Calculated properties

With r²SCAN, we obtain for GeSc [Cmcm] (r²SCAN geometry, c < a < b setting) a ballistic conductance per unit area across the (001) plane of 0.780 ×10¹⁵ S/m², a ballistic conductance per unit area across the (100) plane of 0.231 ×10¹⁵ S/m², a ballistic conductance per unit area across the (010) plane of 0.316 ×10¹⁵ S/m², a ballistic conductance per unit area across the (110) plane of 0.253 ×10¹⁵ S/m², a ballistic conductance per unit area across the (101) plane of 0.580 ×10¹⁵ S/m² and a ballistic conductance per unit area across the (011) plane of 0.733 ×10¹⁵ S/m².
Calculations on a slab model of the antipolar orthorhombic Pbca ZrO2 (210) surface (free-standing, 8 cation layers) (orientation given in the axes of a 10.1 × 5.3 × 5.1 Å cell, both faces clean) with PBEsol on r²SCAN+rVV10 geometries (remark: not checked against measurements) yield a surface energy (mean of both faces) of 1.5 J m⁻², an excess energy over the monoclinic bulk crystal (space group P21/c) of 475.5 meV per cation, a total energy of the corresponding bulk phase relative to the bulk m-phase (P21/c) of 41.0 meV per cation and a magnitude of the vacuum-level offset between the two faces of 0.00 eV.
With r²SCAN, we obtain for a Ge dangling bond (backed by two Si and one Ge) near the interface of SiO2 on relaxed Si0.5Ge0.5(001) (0.9 Å into the Si0.5Ge0.5 from interface 1, total charge 0, reaction: Ge• + H2O → Ge-OH + H) (remark: one path at one site in one model; the released atom ends up bonded, not free; not checked against measurements) an Ea (forward) of 0.94 eV.
Calculations on the gas-phase reaction AlH2(CH2CHCH2) → AlH + CH3CHCH2 with RPBE//PBE0-D3(BJ) (remark: the same calculation in ωB97M-V missed its lab check on main-group barriers; the saddle lies below the separated products) yield an enthalpy of activation at 298 K for a single step of 102.6 kJ/mol.
Calculations on the reaction HCl(g) → Cl(surface) + 1/2 H2(g) on Mo(110), with half a layer of O in threefold hollows (2×1), after adsorbing 7.2 Cl per nm² (1.12 nm² cell) with RPBE//r²SCAN+rVV10 (remark: r2SCAN+rVV10 missed its lab check; a rebuilt layer, which a real surface needn't reach) yield a ΔEr averaged over coverage from 0 to this value of -0.36 eV.
Calculations on the gas-phase silylation reaction MoO2Cl2 + SiH4 → MoO2(SiH3)Cl + HCl with ωB97X-D3(BJ) yield a bond length r(Mo–Cl) (reactant 1, reacting bond) of 2.24 angstrom, a Mayer bond order (MBO) of the reactive Mo–Cl bond in the first reactant of 1.00, a Hirshfeld charge q_Mo in reactant 1 of 0.89 e, a separation between the H and Si atoms of the second reactant's reacting bond of 1.48 angstrom and a Mayer bond order of the second reactant's reacting hydrogen–silicon bond of 0.96.
With PBEsol, we obtain for Sn-doped monoclinic ZrO2 (P21/c) with 18.8% of cation sites substituted (σ = 0, single SQS configuration, Zr26Sn6O64) (remark: not checked against measurements) a relative energy with respect to the ferroelectric Pca2_1 phase of -36.7 meV per formula unit.
With PBEsol, we obtain for rutile-type TiO2 with 4 Sc and 4 Ta substituted on the Ti sublattice per 8-formula-unit cell (minimum-energy configuration among those sampled, fully optimized, P-421m symmetry, axes as in undistorted rutile, ordered a ≤ b) (remark: the same calculation in PBEsol on the r2SCAN+rVV10 structure missed its lab check) a high-frequency dielectric constant along a of 5.17, an ε^∞_bb of 5.17 and a cc component of the high-frequency dielectric tensor ε∞ of 5.62.
With HSE06 ΔSCF on r²SCAN+rVV10 geometries, we obtain for a C atom (in C9H24HfN3; bonded to 2 H, N and C; one of 3 alike) of the adsorbed product of the step Ge-H* + Hf(NEtMe)4 → Ge-Hf(NEtMe)3* + HNEtMe on H–Ge(100)(2×1) with one Ge–H bond per dimer atom (coverage = 0.78/nm2) (remark: its lab check passed, but had no case like this; the product may have lower forms) a C 1s BE (vs. E_vac of the adsorbate-free surface, one-point calibration to experiment) of 290.63 eV.
Calculations on an O atom (bonded to H and C; accepting an H bond from O, donating an H bond to O) of intact adsorbed acetylacetone (enol) on dehydrated a-SiO2 (strained, exposed Si sites, 1.4 free OH nm⁻²) (coverage = 0.69/nm2) with r²SCAN ΔSCF on r²SCAN+rVV10 geometries (remark: its lab check passed, but had no case like this; one small patch, and a learned potential made the glass; the surface is metastable, as it has a lower form; at best metastable, as a reacted form is lower) yield an O 1s BE (vs. E_vac of the adsorbate-free surface, one-point calibration to experiment) of 539.60 eV, a XPS chemical shift of O 1s from the substrate component of 1.43 eV, an initial-state contribution to the substrate-referenced oxygen 1s binding-energy shift of 1.83 eV and a final-state contribution to the O 1s core-level shift relative to the substrate peak of -0.40 eV.
Calculations on TiBe [Pm-3m] (r2SCAN structure) with r²SCAN + Boltzmann transport with a constant mean free path (remark: not checked against measurements) yield a transverse ordinary magnetoresistance Δρ/ρ0 (three-axis mean, B × mean free path = 100 T·nm) of 1.7 %, a transverse ordinary magnetoresistance Δρ/ρ0 (three-axis mean, B × mean free path = 1000 T·nm) of 82 %, a three-axis-averaged longitudinal orbital magnetoresistance at Bλ = 100 T·nm of 1.1 % and a three-axis-averaged longitudinal orbital magnetoresistance at Bλ = 1000 T·nm of 23 %.
With HSE06, we obtain for TiP2 [Pnma] (r2SCAN structure, axes b < a < c) a ρλ along the a axis at constant λ of 37.2 ×10⁻¹⁶ Ω m², a ρ₀λ product along b (constant mean free path approximation) of 34.9 ×10⁻¹⁶ Ω m², a c-axis ρ₀λ figure of merit in the constant-mean-free-path approximation of 80.1 ×10⁻¹⁶ Ω m² and a ratio λ/⟨σ⟩ of mean free path to direction-averaged conductivity (constant λ) of 44.1 ×10⁻¹⁶ Ω m².
With r²SCAN+rVV10, we obtain for a perovskite cell of 8 CaTiO3 units with co-substitution of 1 Ca by Y and 1 Ti by Al (stress-free P1 structure, one SQS configuration, axes of the pseudocubic cell with a ≤ b ≤ c) (remark: this method missed its lab check; the cell is polar, so this may be a frozen ferroelectric's response) an ω_soft (E ∥ a) of 83 cm⁻¹, a soft TO mode frequency for E ∥ b of 110 cm⁻¹, a c-axis soft-mode frequency of 128 cm⁻¹, a fraction of the a-axis ionic permittivity due to the soft mode of 0.57, a ratio of the soft-mode dielectric strength to the ionic permittivity along b of 0.28 and a soft-mode dielectric strength normalised to the sum over all polar phonons (E ∥ c) of 0.33.
With LAK on r²SCAN geometries, we obtain for a Ga atom (neighbours O at 1.80, 1.85 and 1.90 Å; nearest metal Zn at 2.87 Å; 3.84 Å from the defect) with the most spin in its sphere at an O vacancy holding one H (charge 0; as H on metal; the missing O was bonded to 1 Ga and 3 Zn; nearest metals Ga at 1.6 Å, Zn at 1.8 Å, Zn at 2.2 Å, Zn at 3.7 Å and Zn at 3.8 Å) in a-InGaZnO4 at a low density of 4.75 g/cm³ (remark: a learned potential made the glass; this form is never the stable one in HSE06) a site-projected s spin magnetisation (PAW sphere) of 0.088 electrons, a spin-up minus spin-down p occupancy of the atom's PAW sphere of 0.091 electrons and a d-projected spin population within the atomic PAW sphere of 0.013 electrons.
With ωB97M-V//ωB97X-D3(BJ), we obtain for the electron-induced dipolar dissociation of gaseous BHBr2 into Br⁻ and BHBr⁺ (remark: not checked against measurements) a minimum energy thermochemically required for the reaction at 0 K of 8.52 eV.
With r²SCAN, we obtain for the SISF on (111) in AuCu3 [Pm-3m] (translation 1/3[-1-12], biaxial ε∥ = −2% (compressive)) (remark: this method missed its lab check) a fault energy per unit area of 37.4 mJ/m².
Calculations on heavily doped InGaZnO4 (R3m) in which 3.1×10²¹ titanium atoms per cm³ replace 25% of the zinc atoms (crystalline, Ga and Zn in distinct layers, ordered neutral dopants, lattice constants fixed at pristine r2SCAN values, SOC neglected) with r²SCAN (remark: not checked against measurements; dopant states pin the Fermi level, so the carrier count is an estimate; the valence band edge is ill-defined) yield a doping-induced energy shift of the lowest VBM sublevel, majority spin of -2.036 eV, a weight of the valence band maximum (VBM) state in its lowest split level, majority spin of 8 %, a change in energy with doping of the next-to-lowest level split from the top of the valence band, for majority spin of -1.017 eV, a VBM spectral weight in the second lowest of its split levels (majority spin) of 14 %, a shift on doping of the third-lowest level into which the valence band edge splits (majority spin) of -0.874 eV and a spectral weight of the third-lowest level into which the valence band edge splits (majority spin) of 10 %.
Calculations on the reaction BH3 → BH2* + H* (dissociative adsorption) on uncovered Ru(0001) surface (slab model with a 1.01 nm² lateral cell) with r²SCAN+rVV10 yield a d(B–H) at the TS (bond cleaved) of 2.14 angstrom and a lower bound on the magnitude of the imaginary frequency at the transition state of 348 cm⁻¹.
Calculations on an O atom (neighbours Ga at 1.83 Å (which has 4 O), Ga at 1.90 Å (5 O), Ga at 1.99 Å (5 O)) in am-Ga2O3 (sample 2, generated by quenching, no defect introduced, smeared by 1 eV, energy axis anchored to the peak position measured for ZnO) with LAK with a full core hole on r²SCAN geometries (remark: such values missed their lab check; a learned potential made the glass) yield an E_onset (O K-edge, σ = 0.25 Mb) of 532.57 eV, a normalized first moment of the O K-edge XAS spectrum over 528–548 eV of 538.92 eV, an O K-edge XANES peak energy (peak 1 of 2) of 534.3 eV and an absorption peak position E_peak at the O K edge (peak 2 of 2) of 540.1 eV.
Calculations on Ru in place of one Rh atom 4.0 Å below the Rh(110) surface with r²SCAN+rVV10 on rescaled rev-vdW-DF2 geometries (remark: the same calculation in rev-vdW-DF2 missed its lab check on pure metals) yield a ΔE_sub (Ru from Ru(s), Rh to Rh(s)) of 0.01 eV and a solute segregation energy (zero at the corresponding site 5.2 Å deep, negative where this site is more stable) of -0.03 eV.
With r²SCAN+rVV10, we obtain for a single Mo adatom on Cu(100) with Al in a quarter of its top layer (remark: not checked against measurements; the added element's arrangement is assumed) an adatom migration barrier for hopping in the most favourable direction of 0.496 eV and an exchange diffusion barrier with a surface atom of 0.486 eV.
Calculations on the product complex of the gas-phase protolysis Rh(CH2CHCH2)(CO)2 + CH3OH → Rh(CH3O)(CO)2 + CH3CHCH2 (singlet) with ωB97M-V//ωB97X-D3(BJ) (remark: not checked against measurements) yield a ΔH_298 with respect to the isolated reactants of 5.9 kJ/mol.
With optB88-vdW//rev-vdW-DF2, we obtain for the reaction Ni(dmap)2* → Ni(CH3N(CH2)CH2CH(CH3)O)(dmap)* + H* on Ni(111) (dmap: 1-dimethylamino-2-propoxide) (remark: this method puts whole depositions too far uphill) a ΔEr (each adsorbed species calculated separately) of -0.21 eV.
Calculations on one impact of a neutral 4 eV Xe atom on bare Pt(111) (incident at 45° from the normal, on a line that passes 1.84 Å from Pt at the top and 1.91 Å from Pt at the top, slab at 0 K) with r²SCAN molecular dynamics (remark: not checked against measurements; one trajectory, not a mean) yield a kinetic energy retained by the reflected xenon of 2.51 eV, a scattered Xe energy normalized to its incident energy of 62.7 %, an exit angle of the scattered Xe from the surface normal of 61 degrees and an angle between the incoming and outgoing velocity vectors of the reflected xenon of 75 degrees.
With TASK, we obtain for LiPd2Sn [Fm-3m] (remark: not checked against measurements; the lattice has imaginary phonons at 295 K in one or more functionals) a combined area of the spin-up and spin-down Fermi surfaces of 37.0 Å⁻², a ⟨vF⟩ of 10.6 ×10⁵ m/s and a N(EF) of 0.342 states/(eV atom).
With r²SCAN, we obtain for Ge-doped antipolar orthorhombic Pbca ZrO2 with 9.38% of the cation sites occupied by Ge (σ = 0, single SQS configuration, Zr29Ge3O64) (remark: not checked against measurements; the polar phase is strongly distorted) a relative energy with respect to the ferroelectric Pca2_1 phase of 50.7 meV per formula unit.
With B3LYP-D4/C-PCM with 12 explicit outer waters, we obtain for aqueous [TiO(C4H6O6)(H2O)4]²⁺ (octahedral, singlet, ligand bound by 1 carboxyl O, protonated at alcohol O ×2 and carboxyl O ×2; ligand, in any protonation state: L-tartrate) a dav(Ti–O_carboxyl) of 2.323 angstrom, a d_avg(Ti=O) of 1.634 angstrom, an average Ti–OH₂ bond length of 2.056 angstrom, a number of H-bonds donated to outer-shell waters of 8 and a number of hydrogen bonds accepted from outer-sphere water molecules of 4.
With r²SCAN + T-matrix and Boltzmann transport, we obtain for substitutional hydrogen on the antimony site (H_Sb) in zinc-blende AlSb (q = -2, H relaxed off-site to a vacancy–interstitial-like geometry, no electron–phonon scattering, defect density 1e20 cm⁻³) (remark: this method missed its lab check on dopants that give free carriers; rough, as an atom is too loosely held to be harmonic) a lattice thermal conductivity at 300 K with defect scattering from the mass difference only of 31.0 W m⁻¹ K⁻¹.
Calculations on (Lu, Nb)-codoped t-HfO2 (P42/nmc) with dopants on 12.5% and 12.5% of cation sites, respectively (σ = 0, single SQS configuration, Hf24Lu4Nb4O64) with r²SCAN (remark: the same calculation in r2SCAN+rVV10 missed its lab check) yield a relative energy with respect to the ferroelectric Pca2_1 phase of 26.0 meV per formula unit.
Calculations on one H2 molecule in HfO2 in non-crystalline form (passing through a ring of 4 Hf and 4 O at one periodic cell's bottleneck, centred 1.28 Å from the nearest atom of the undisturbed structure, closest contact 1.48 Å between H of the gas and O of the glass) with rev-vdW-DF2 on r²SCAN+rVV10 geometries (remark: not checked against measurements; a learned potential made the glass; bonds of the glass change; for the intact gas, which may also react with the glass) yield a gas permeation barrier, taken as the maximum insertion energy along the easiest path through the glass with respect to the free gas of 2.61 eV and an activation energy for diffusion, from the most stable site to the top of the easiest path through the glass of 2.17 eV.
With LAK on r²SCAN geometries, we obtain for an O atom (bonded to 1 In and 2 Ga; 3.64 Å from the defect) at an O vacancy holding one H (charge -1; as H on metal; the missing O was bonded to 1 In and 2 Ga; nearest metals Ga at 1.8 Å, In at 2.1 Å, Ga at 2.7 Å, In at 3.2 Å and Zn at 3.3 Å) in amorphous oxide with a metal composition of In:Ga:Zn = 2:1:1 (remark: such values missed their lab check; a learned potential made the glass; it may ionize in a larger cell; metals trap two of the electrons, and in HSE06 such forms are almost never as stable as charge +1; includes a lasting rearrangement of the glass) a C_Q(¹⁷O) of 4.30 MHz.
Calculations on 1.0×10²¹ cm⁻³ Sb-doped SiC (polytype 4H, P63mc, C-site dopant fraction 2.08%) (neutral dopants periodically arranged on hexagonal sites (4 Si neighbors, symmetry 3m), undoped lattice constants from r2SCAN, SOC omitted) with HSE06 on r²SCAN geometries (remark: not checked against measurements; another form is close in energy, and other methods may prefer it) yield a mean energy of the Sb p level in the valence band (above the valence band edge) of -0.28 eV, a bottom of the Sb p level in the valence band (above the valence band edge) of -0.37 eV, a top of the Sb p level in the valence band (above the valence band edge) of -0.16 eV, a filling of the Sb p level in the valence band of 100 % and a share on Sb of the Sb p level in the valence band of 29 %.